## Pca2₁ ZrO2 with 6.25% Si on the cation sites, zero stress, one Zr30Si2O64 SQS supercell, best unconstrained minimum-energy path found for switching 32 f.u.
DFT-LDA results
remark: not checked against measurements; the path passes a structure below both polar states
transition-state energy for polarization switching, relative to the initial polar state: 1.0 meV per formula unit

## monoclinic HfO2(-111) hydroxylated to 2.3 bridged and 2.3 terminal OH groups/nm², N atom (bonded to 2 C and Ta; one of 5 alike) of intact adsorbed Ta(NMe2)5, adsorbate coverage of 0.76 per nm²
r2SCAN+rVV10 results
remark: at best metastable, as a reacted form is lower
shortest N-C bond distance: 1.44 Å
longest N–C bond: 1.45 Å
bond length d(N-Ta): 2.06 Å
height h above the top non-H atom of the adsorbate-free slab: 2.4 Å

## reaction PCl2(g) + e⁻ → PCl⁻(g) + Cl(g)
ωB97M-V//ωB97X-D3(BJ) results
remark: not checked against measurements
0 K thermochemical limit for the reaction: 2.22 eV

## MgO (space group Fm-3m), recoiling Mg atom, bonded to 6 O, 184-atom cell at 0 K, kicked about 3° off [111], 52° from pointing at a bonded neighbour, on a line that passes 0.2 Å from the O atom 3.6 Å ahead
r2SCAN molecular dynamics results
remark: not checked against measurements
stored defect energy after relaxation (67.5 eV PKA): 10.05 eV
stored defect energy after relaxation (74 eV PKA): 10.05 eV

## Ru2Si (space group Pnma, #62), off-stoichiometric, +0.2 at.% Ru
r2SCAN + transition-state theory with r2SCAN vibrations results
remark: this method missed its lab check on diffusion in compounds; a lower path may exist
activation energy for net-transport (not tracer) diffusion of Ru along the b axis at 300 °C: 3.35 eV
base-10 logarithm of the net-transport diffusion coefficient of ruthenium along [010], as distinct from its tracer value, in cm²/s at 100 °C: -45.0
base-10 logarithm of the net-transport diffusion coefficient of ruthenium along [010], as distinct from its tracer value, in cm²/s at 300 °C: -29.2
base-10 logarithm of the net-transport diffusion coefficient of ruthenium along [010], as distinct from its tracer value, in cm²/s at 400 °C: -24.8
pre-exponential D0 for net mass transport of Ru along [010], non-tracer: 2 cm²/s
ΔV* for Ru diffusion ∥ b (net transport, not tracer): 0.91 atomic volumes

## (101) facet of SiO2 (α-cristobalite) terminated by NH2 at an areal density of 4.9 nm⁻², band of the symmetric N-H stretch of weakly hydrogen-bonded NH2 bonded to Si (the higher in wavenumber of 2 such; 3 modes per cell) at the reacting site before the step N-H* + HfCl4 → N-HfCl3* + HCl, in-plane cell area of 1.6 nm²
GGA-PBEsol results
remark: such values missed their lab check in r2SCAN+rVV10; one of several forms of this termination
mean harmonic wavenumber weighted by IR intensity: 3285 cm^-1

## methyl-terminated OSG (SiCOH) with Me/Si = 1.0 (Si22C22O33H66 cell), reaction Si-O + HF → Si-F + H-O of one molecule with one Si-O bond, at a typical Si–O–Si linkage of 133°, breaking bond 1.63 Å, target Si bonded to 3 O and 1 C, leaving O to 2 Si
transition-state theory on r2SCAN+rVV10 results
remark: not checked against measurements; the glass is a bond-switching model; may be several orders of magnitude too high; no tunnelling or back reaction
log10(k/s⁻¹) at 25 °C, with the molecule already next to the bond: -6.6
log10 of the reaction rate per bond in s⁻¹ at 25 °C, in equilibrium with the gas at 1 bar: -9.3

## the gas-phase dissociative ionization e⁻ + SiH2Me → SiH2 + CH3⁺ + 2 e⁻
CCSD(T)//ωB97X-D3(BJ) results
remark: not checked against measurements
0 K thermochemical limit for the reaction: 12.53 eV

## Al on Mo's site in a stack of monoclinic HfO2(010) between Mo(110) electrodes with 5.6 more O per nm², outermost electrode layer at interface 1, site coordinated by 9 Mo + 2 O, 9.4×10¹³ cm⁻²
LAK results
remark: one site in one model; only its sign was checked against measurements
electron injection barrier shift (positive = EWF increase): -0.02 eV

## TiN(111), with a full layer of O in the places of the next N, and H on one O in three, F atom (bonded to Ti of the surface) of adsorbed atomic F, coverage 1.08 per nm²
r2SCAN ΔSCF on r2SCAN+rVV10 geometries results
remark: not checked against measurements; an idealized termination; a bond of the surface opens; the hole is probably overscreened in this small cell
F 1s core-electron binding energy shift (ΔCEBE) relative to F bound to H in an isolated HF molecule once the adsorbate-free substrate's work function is added: -5.53 eV
electronic relaxation part of the work-function-corrected fluorine 1s XPS shift vs. F attached to H in HF vapour (Φ of the adsorbate-free surface added): -4.98 eV

## amorphous Si3N4 with 4.3 F and 4.3 NH per nm², surface Si atom (bonded to 4 N; 3.0 Å below the surface's top heavy atom; one of 7 alike)
r2SCAN+rVV10 results
remark: one small patch, and a learned potential made the glass; the surface is metastable, as it has a lower form
shortest Si-N bond distance: 1.67 Å
longest Si–N bond: 1.74 Å

## tetragonal GeO2, N_O center, charge 0, spin 1/2, about C2v symmetry, nucleus: Ge with 5 O at 1.88 to 1.89 Å and 1 N at 1.93 Å, 1.93 Å from the atom with the most spin
HSE06 hybrid DFT results
germanium-73 quadrupole coupling constant (QCC): -15.2 MHz
EFG asymmetry parameter η: 0.35
Voronoi atomic spin population ρ: -0.007 electrons
local s-channel spin population (PAW-sphere projection): -0.005 electrons
PAW-sphere p spin population of the atom: -0.009 electrons

## H-covered GaN(0001), with one Mg atom in the nearest like top site that isn't bonded to the site, reaction H* + H* → H2(g) (recombinative desorption) at two neighbouring top atoms (Ga-H and Ga-H), 0.75 ML H coverage, 1.05 nm² surface cell
rev-vdW-DF2//r2SCAN+rVV10 results
remark: r2SCAN+rVV10 missed its lab check on barriers; a higher saddle may lie on the way; other bonds change too; the saddle covers only a later part of the step; the surface rearranged as it relaxed
reaction barrier: 0.88 eV
barrier for the back reaction of the adsorbed products: 0.79 eV

## a parallel bilayer of HfS2 on GaS with its upper layer shifted 5/6 of the cell's long diagonal from AbbA AbC stacking, sites lettered from the bottom, anions in capitals, strained to a common lattice, AbbA BcA is at 1/3
r2SCAN+rVV10 results
remark: not checked against measurements
interlayer sliding energy relative to the AbbA BcA registry: 44.33 meV per unit cell
interlayer distance between facing atomic planes: 3.454 Å
ΔV (top vacuum − bottom vacuum): -68.8 mV

## WSi2 (space group I4/mmm, #139), C11b, tension ∥ [100], all other σij = 0
GGA-PBEsol results
remark: the same calculation in r2SCAN missed its lab check; in r2SCAN an instability sets in before the peak
tensile σ_ideal (first true-stress peak): 36.2 GPa

## the gas-phase ion-pair formation e⁻ + Rh(PMe3) → Rh⁻ + PMe3⁺ + e⁻
ωB97M-V//ωB97X-D3(BJ) results
remark: not checked against measurements; an atom's spin-orbit lowering may be too small
0 K thermochemical limit for the reaction: 9.01 eV

## aqueous Ga-O scission with the HF/H3O⁺ pair as the etchant (Ga(OH)F(H2O)-OGa(OH)2(H2O) cluster for Ga2O3), via initial addition of the incoming ligand to the metal, 1 M etchant as a preformed complex, 3 added explicit waters
LC-ωPBE-D3(BJ)/SMD//B3LYP-D4 results
remark: this method missed its lab check; includes the metal's uptake of water; the metal may hold too few waters; forms with a further bridge, which can be much lower, were left out
Gibbs free energy of the reactant complex relative to the separated reactants at 25 °C: -32.2 kJ mol⁻¹
Gibbs free energy of the first transition state (Ga-F bond formation) relative to the separated reactants at 25 °C: -15.0 kJ mol⁻¹
ΔG of the intermediate vs. separated reactants (bond intact, new ligand other than H2O on the metal, 25 °C): -59.3 kJ mol⁻¹
G(TS2) − G(separated reactants) for Ga–O bond breaking with H transfer at 25 °C: -17.4 kJ mol⁻¹
G(product complex) − G(separated reactants) at 25 °C: -36.1 kJ mol⁻¹

## low-density a-InGaZnO4 model with ρ = 5.24 g·cm⁻³, O atom (neighbours Ga at 1.82 Å (which has 4 O), Ga at 1.85 Å (4 O), In at 2.29 Å (5 O)), sample 3, generated by quenching, no defect introduced, smeared by 1 eV, energy axis anchored to the peak position measured for ZnO
LAK with a full core hole on r2SCAN geometries results
remark: such values missed their lab check; a learned potential made the glass
O K-edge onset energy (σ = 0.25 Mb): 532.14 eV
O K-edge absorption centroid position in the 528–548 eV window: 538.59 eV
O K-edge XANES peak energy (peak 1 of 3): 533.9 eV
absorption peak position E_peak at the O K edge (peak 2 of 3): 537.0 eV
position of the 3rd of 3 oxygen K-edge X-ray absorption peaks: 547.3 eV

## neutral gas-phase S atom, most stable state found in spin-polarized calculations
scalar-relativistic r2SCAN results
net number of unpaired spins: 2
highest occupied orbital energy: -6.39 eV

## bare W(110), reaction [C4H11O3Si]* + Mo(CO)6 → [C4H11O3Si]Mo(CO)5* + CO at a full inhibitor layer of butyltrihydroxysilane (bound by Si(nBu)(OH)3 → SiC4H11O3* + ½ H2; 5.4 per nm²), 1.48 nm² cell, gas at 10 Pa
transition-state theory on optB88-vdW//r2SCAN+rVV10 results
remark: not checked against measurements; from a constrained structure, not a true saddle; with estimated vibrations
Arrhenius activation energy at 250 °C, relative to the adsorbed state: 4.43 eV
log10 of the forward rate constant from the adsorbed state (s⁻¹) at 250 °C: -32.7
log10 of the reaction probability per impingement at T = 250 °C: -44.8

## amorphous In-Ga-Zn oxide (In:Ga:Zn = 3:1:2), O atom (bonded to 3 In and 1 Zn; 3.91 Å from the defect) at interstitial H (charge -1; as H on metal; nearest metals Zn at 1.8 Å, In at 1.8 Å, Ga at 2.3 Å, Zn at 2.6 Å and In at 3.5 Å)
r2SCAN meta-GGA results
remark: such values missed their lab check; a learned potential made the glass; usually not the lowest form at this charge
¹⁷O C_Q: 2.81 MHz
EFG asymmetry parameter η: 0.64

## gas-phase electron-impact dissociative ionization e + GeFI3 → GeI3⁺ + F + 2e
PBE0-D3(BJ)//ωB97X-D3(BJ) results
remark: not checked against measurements
0 K thermochemical limit for the reaction: 12.22 eV

## Si dangling bond (backed by three Si) near the interface of HfO2/SiO2 on Si(001) (model 2), 0.6 Å from the bottom SiO2/Si(001) interface (interface 4), on the Si side
r2SCAN meta-GGA results
remark: one site in one model; shallow levels aren't counted
thermodynamically stable charge state with the Fermi level at the Si valence band maximum: 0.00 e
defect charge state with the Fermi level at the Si conduction band edge: -1 e

## the gas-phase reaction GeH2Br2 → GeH2Br + Br
r2SCAN-D4//PBE0-D3(BJ) results
ΔH_diss(298 K) of the bond: 329.1 kJ mol⁻¹